First-principles data

When Ti3IrO in Cmcm is calculated with DFT (r2SCAN), the R at λ = 450 nm is 48 %, the R at λ = 550 nm is 52 %, the R at λ = 633 nm is 54 % and the R at λ = 650 nm is 54 %. We ran DFT (r2SCAN) on Ta2Ru5Rh in Pbam, No. 55 and found that its R at λ = 450 nm is 64 %, its R at λ = 550 nm is 52 %, its R at λ = 633 nm is 57 % and its R at λ = 650 nm is 58 %. When YZr4N4 in I4/m, No. 87 is calculated with DFT (r2SCAN), the R at λ = 450 nm is 51 %, the R at λ = 550 nm is 64 %, the R at λ = 633 nm is 63 % and the R at λ = 650 nm is 63 %. We ran DFT (r2SCAN) on Ag2CuS2 in Immm, No. 71 and found that its R at λ = 450 nm is 26 %, its R at λ = 550 nm is 28 %, its R at λ = 633 nm is 27 % and its R at λ = 650 nm is 28 %. We ran DFT (r2SCAN) on Rh2SbAs in Pmn21 and found that its R at λ = 450 nm is 47 %, its R at λ = 550 nm is 51 %, its R at λ = 633 nm is 52 % and its R at λ = 650 nm is 52 %. When Y2IrB10 in Pbam, No. 55 is calculated with DFT (r2SCAN), the R at λ = 450 nm is 34 %, the R at λ = 550 nm is 36 %, the R at λ = 633 nm is 35 % and the R at λ = 650 nm is 35 %. When Sr2CuZn3Ge4 in P-4m2, No. 115 is calculated with DFT (r2SCAN), the R at λ = 450 nm is 51 %, the R at λ = 550 nm is 44 %, the R at λ = 633 nm is 47 % and the R at λ = 650 nm is 49 %. We ran DFT (r2SCAN) on Pd7SnBi2P2 in I4/mmm, No. 139 and found that its R at λ = 450 nm is 63 %, its R at λ = 550 nm is 68 %, its R at λ = 633 nm is 69 % and its R at λ = 650 nm is 69 %. We ran DFT (r2SCAN) on Mg2CoGa8 in P4/mmm, No. 123 and found that its R at λ = 450 nm is 75 %, its R at λ = 550 nm is 77 %, its R at λ = 633 nm is 77 % and its R at λ = 650 nm is 76 %. When LaPt2Al3 in P6/mmm, No. 191 is calculated with DFT (r2SCAN), the R at λ = 450 nm is 49 %, the R at λ = 550 nm is 51 %, the R at λ = 633 nm is 57 % and the R at λ = 650 nm is 58 %. We ran DFT (r2SCAN) on NbPd9Sb2 in P4/mmm, No. 123 and found that its R at λ = 450 nm is 55 %, its R at λ = 550 nm is 60 %, its R at λ = 633 nm is 61 % and its R at λ = 650 nm is 60 %. We ran r2SCAN+rVV10 on Y4Sb2PS in P2/m and found that its R at λ = 450 nm is 34 %, its R at λ = 550 nm is 32 %, its R at λ = 633 nm is 33 % and its R at λ = 650 nm is 34 %. We ran DFT (r2SCAN) on TiRhGa in P-62m, No. 189 and found that its R at λ = 450 nm is 51 %, its R at λ = 550 nm is 59 %, its R at λ = 633 nm is 55 % and its R at λ = 650 nm is 55 %. We ran DFT (r2SCAN) on Y4Rh2Ir in R-3m, No. 166 and found that its R at λ = 450 nm is 41 %, its R at λ = 550 nm is 51 %, its R at λ = 633 nm is 59 % and its R at λ = 650 nm is 59 %. We ran DFT (r2SCAN) on Ca3Ni6GaB2 in R-3m, No. 166 and found that its R at λ = 450 nm is 44 %, its R at λ = 550 nm is 49 %, its R at λ = 633 nm is 55 % and its R at λ = 650 nm is 56 %. We ran DFT (r2SCAN) on Y3Al4Si2 in P-62m, No. 189 and found that its R at λ = 450 nm is 59 %, its R at λ = 550 nm is 57 %, its R at λ = 633 nm is 59 % and its R at λ = 650 nm is 60 %. When Sc2CuZn in P4/mmm, No. 123 is calculated with DFT (r2SCAN), the R at λ = 450 nm is 41 %, the R at λ = 550 nm is 40 %, the R at λ = 633 nm is 44 % and the R at λ = 650 nm is 45 %. We ran r2SCAN+rVV10 on Au5Bi2Sb2 in C2/m and found that its R at λ = 450 nm is 66 %, its R at λ = 550 nm is 71 %, its R at λ = 633 nm is 73 % and its R at λ = 650 nm is 73 %. When Y3Pt2Zn9 in Immm, No. 71 is calculated with DFT (r2SCAN), the R at λ = 450 nm is 53 %, the R at λ = 550 nm is 59 %, the R at λ = 633 nm is 63 % and the R at λ = 650 nm is 64 %. When Ca2Au2Ga in Immm is calculated with DFT (r2SCAN), the R at λ = 450 nm is 65 %, the R at λ = 550 nm is 73 %, the R at λ = 633 nm is 72 % and the R at λ = 650 nm is 72 %. When Mn3Al in Pmmm is calculated with DFT (r2SCAN), the R at λ = 450 nm is 51 %, the R at λ = 550 nm is 54 %, the R at λ = 633 nm is 57 % and the R at λ = 650 nm is 58 %. We ran DFT (r2SCAN) on Zr3PdC in Cmcm, No. 63 and found that its R at λ = 450 nm is 40 %, its R at λ = 550 nm is 54 %, its R at λ = 633 nm is 55 % and its R at λ = 650 nm is 55 %. When BaCaPtSi3 in Fmmm, No. 69 is calculated with DFT (r2SCAN), the R at λ = 450 nm is 38 %, the R at λ = 550 nm is 37 %, the R at λ = 633 nm is 40 % and the R at λ = 650 nm is 40 %. When Pt2Ag2Au3 in C2/m, No. 12 is calculated with DFT (r2SCAN), the R at λ = 450 nm is 56 %, the R at λ = 550 nm is 60 %, the R at λ = 633 nm is 63 % and the R at λ = 650 nm is 63 %. When Ca2Au3ZnSn4 in P-4m2, No. 115 is calculated with DFT (r2SCAN), the R at λ = 450 nm is 54 %, the R at λ = 550 nm is 54 %, the R at λ = 633 nm is 52 % and the R at λ = 650 nm is 52 %. We ran DFT (r2SCAN) on Sc3Ag2Ga in P4/mmm, No. 123 and found that its R at λ = 450 nm is 42 %, its R at λ = 550 nm is 46 %, its R at λ = 633 nm is 53 % and its R at λ = 650 nm is 55 %. We ran DFT (r2SCAN) on V3W in P4/mmm, No. 123 and found that its R at λ = 450 nm is 52 %, its R at λ = 550 nm is 54 %, its R at λ = 633 nm is 55 % and its R at λ = 650 nm is 56 %. We ran DFT (r2SCAN) on FeSn2 in Fm-3m and found that its R at λ = 450 nm is 62 %, its R at λ = 550 nm is 57 %, its R at λ = 633 nm is 57 % and its R at λ = 650 nm is 57 %. When ZrCuGeSb in P4/nmm, No. 129 is calculated with DFT (r2SCAN), the R at λ = 450 nm is 44 %, the R at λ = 550 nm is 50 %, the R at λ = 633 nm is 48 % and the R at λ = 650 nm is 48 %. When BaF (barium monofluoride) in R-3m, No. 166 is calculated with DFT (r2SCAN), the R at λ = 450 nm is 45 %, the R at λ = 550 nm is 63 %, the R at λ = 633 nm is 55 % and the R at λ = 650 nm is 52 %. We ran DFT (r2SCAN) on Hf2Ru5ZnB2 in P4/mbm, No. 127 and found that its R at λ = 450 nm is 48 %, its R at λ = 550 nm is 45 %, its R at λ = 633 nm is 45 % and its R at λ = 650 nm is 45 %. We ran DFT (r2SCAN) on Ba3Ni3Ga8 in Immm, No. 71 and found that its R at λ = 450 nm is 47 %, its R at λ = 550 nm is 52 %, its R at λ = 633 nm is 55 % and its R at λ = 650 nm is 55 %.